First-principles data

VRu₂Si [P4₂/mmc, #131] by optB88-vdW => total magnetic moment per atom 0.11 μ_B/atom
CaYS₂ [R3̄m, #166] by DFT-r2SCAN => lattice parameter a 3.933 angstrom, lattice constant c 19.59 angstrom
U₂RhSi₃ [P6/mmm, #191] by DFT-PBEsol => electronic DOS in a window of about ±0.4 eV centered on the Fermi energy 1.836 states/eV per atom, degree of spin polarisation around EF 52.41 %, maximum site-projected spin moment 1.793 Bohr magnetons
Mg₃Ir₂Ag, (110) film, about 11 Å thick (on the ordered crystal's own axes), with Cu for the outermost Ag by BEEF-vdW => workfunction 4.47 eV
Sc₄Pt₂CuZn, (11-20) film, about 9 Å thick ({110} on the underlying cubic axes), with Au for the outermost Cu by WC => electronic DOS in a window of about ±0.2 eV centered on the Fermi energy 0.809 states/eV per atom
Ni₃AlZn₂Ga [C2/m, #12] by LDA (VWN) (remark: doubtful: it includes the strain energy of another functional's geometry) => mixing energy relative to Ni₃Zn₃Ga and Ni₃Al₃Ga in the R3̄m structure 5.284 meV/atom
β-PbO₂ [P4₂/mnm, #136], Sc-on-Pb substitution, 1 in 8 by HSE12s (remark: doubtful) => total spin moment per cell 1 Bohr magnetons, maximum site-projected spin moment 0.201 Bohr magnetons
Nb₂MoSe₂Te₄ [P3m1, #156], P-on-Se substitution (site 1 of 2), 1 in 8 by r²SCAN+rVV10 (remark: doubtful: the cells may differ in a second way, such as a distortion that only some of them made, so their differences needn't come from the stated change) => energy of substitution 1.08 eV
CoPtSe4 [P2/m], sheet, 2 layers by DFT (LDA) => cleavage energy Ecl 0.76 J/m2
RaB₂SnO₆ [R3̄, #148], neutral Sn-site vacancy, 40-atom cell, from the pure elements by r²SCAN+D3(BJ)-ATM (remark: doubtful: the cell's symmetry or starting geometry may have kept it from a lower structure) => formation energy E_f 12.50 eV
Zr₆C₂NSe₃ [C2/m, #12], P-on-Se substitution (site 1 of 2), 1 in 9 by DFT-r2SCAN => lattice parameter a 6.053 angstrom, cell length b 10.46 angstrom, lattice constant c 6.537 angstrom, average distance from the impurity site to the 6 nearest atoms 2.724 angstrom, volumetric strain based on volume per atom -0.658 %
LuWN₃ [R3c, #161] by DFT-HSE06 => calculated Eg 2.58 eV
La₄Pd₂Ag₅(100) surface [P2/m, #10], 22.1 Å film by HISS => calculated Eg 0.00 eV
TaRuCuPt₃ [R3m, #160] by DFT-PBEsol => electronic DOS in a window of about ±0.4 eV centered on the Fermi energy 0.912 states/eV per atom
Ga₇As₆Sb [Imm2, #44], neutral As-on-Ga antisite (site 1 of 4), 28-atom cell by r²SCAN+D4 => calculated E_gap (HOMO-LUMO) 0.140 eV
Ir₂O₂F₃(001) surface [C2/c, #15], 10.8 Å film by DFT-PBEsol => workfunction 6.26 eV